Computed values

a fit to the RPA's screening (on r2SCAN's bands) run on orthorhombic OsSbS (Fdd2) finished: range-separation parameter = 1.39 Å⁻¹